Calculated properties

According to GGA-PBEsol, CoRhPt4Al6 (I4/mmm, no. 139) has a lowest optical phonon at the zone centre (negative if imaginary) of 35.35 cm⁻¹.